First-principles data

Formula & Method & Remark & log10 of the per-collision reaction probability at 100 °C for the triplet pathway in the high-pressure limit & log10 of the per-collision reaction probability at 200 °C for the triplet pathway in the high-pressure limit & log10 of the per-collision reaction probability at 300 °C for the triplet pathway in the high-pressure limit & log10 of the per-collision reaction probability at 400 °C for the triplet pathway in the high-pressure limit \\
\hline
gas-phase oxidative addition Mo(EtCp)2 + Si2H6 → Mo(EtCp)2(SiH3)2 & transition-state theory with Eckart tunneling on ωB97M-V//ωB97X-D3(BJ) & this method missed its lab check on rates; needs a change of spin, so may be far slower; may be far slower at low pressure; a path in another spin may be far faster & -12.4 & -11.0 & -10.1 & -9.4 \\